BeZnS2 (#33), substitutional copper on the zinc site, on 1 of 8 sublattice sites by PBEsol+SOC (remark: doubtful: the moment doesn't fit the electron count, so bands are partly filled on this k-mesh) -> total magnetic moment per cell 0.803 μB, maximum site-projected spin moment 0.267 μB, highest atom-resolved orbital moment mL in absolute value 0.047 μB
Pt4ZnIn2Ga (#42) by DFT (r2SCAN) -> calculated Eg 0.00 eV